Computed values

r2SCAN meta-GGA predicts that a neutral Ag-on-In antisite in Y3IrPtAgIn3 [P3] (27-atom cell) has a mean outward shift of the defect site's first shell of neighbours of 0.027 Å and a largest shift of a host atom of 0.097 Å.
r2SCAN meta-GGA gives a neutral Fe-on-Se antisite in Rb2FeSe2O6 [R-3m] (44-atom cell) a mean outward shift of the defect site's first shell of neighbours of 0.233 Å and a largest shift of a host atom of 0.289 Å.